DFT results

Task: estimate the DD-RSH-CAM result for Sr<sub>Ba</sub> in tetragonal barium metatitanate (remark: the perfect host is probably unstable at 0 K).
Answer: shortest Sr–O separation, defect charge 0 2.67 Å and off-center displacement of Sr (charge state 0) 0.09 Å

Task: estimate the DD-RSH-CAM result for Sr<sub>Y</sub> in YAG (yttrium aluminium garnet) (remark: this charge state isn't settled).
Answer: shortest Sr–O separation, defect charge +3 2.38 Å and off-center displacement of Sr (charge state +3) 0.08 Å

Task: estimate the DD-RSH-CAM result for Sr<sub>Zn</sub> in dizinc stannate (space group P4<sub>1</sub>22, tetragonal) (Wyckoff position 4c, coordinated by 4 O at an average distance of 1.99 Å).
Answer: shortest Sr–O separation, defect charge +1 2.22 Å, off-center displacement of Sr (charge state +1) 0.05 Å, shortest Sr–O separation, defect charge 0 2.25 Å and off-center displacement of Sr (charge state 0) 0.04 Å